rev-vdW-DF2 run on Si-terminated tetragonal MoSi2(112) surface with one Si atom at 0.5 Å depth replaced by F, F moves off-site on relaxation (remark: this method missed its lab check on pure metals; metastable, as a structure with a displaced host atom lies lower) finished: F-for-Si substitutional energy with μ(F) = E(HF, gas) − ½E(H2, gas) and μ(Si) = E(solid Si) per atom = -0.09 eV, E_seg (vs. equivalent site 4.4 Å deep, negative when this site is preferred) = -3.44 eV
rev-vdW-DF2 run on Ru in place of one Si atom 2.5 Å below the Ni/Si-terminated NiSi(111) surface, axes b < a < c, Ru relaxes off the site (remark: this method missed its lab check on pure metals; a whole plane shifted sideways, so it may depend on the slab's size) finished: Ru_Si defect formation energy with chemical potentials from solid Ru and solid Si = 1.94 eV, E_seg (vs. equivalent site 4.9 Å deep, negative when this site is preferred) = -0.53 eV
BEEF-vdW on rescaled rev-vdW-DF2 geometries run on one germanium atom replacing a host atom 4.0 Å beneath the (0001) face of ferromagnetic cobalt (remark: the same calculation in rev-vdW-DF2 missed its lab check on pure metals) finished: incorporation energy of Ge in place of Co with respect to crystalline Ge and ferromagnetic crystalline Co = -0.15 eV
r²SCAN+rVV10 on rescaled rev-vdW-DF2 geometries run on Ti in place of one Ni atom 2.0 Å below the ferromagnetic Ni(111) surface (remark: the same calculation in rev-vdW-DF2 missed its lab check on pure metals) finished: incorporation energy of Ti in place of Ni with respect to crystalline Ti and ferromagnetic crystalline Ni = -1.40 eV, E_seg (vs. equivalent site 4.0 Å deep, negative when this site is preferred) = -0.19 eV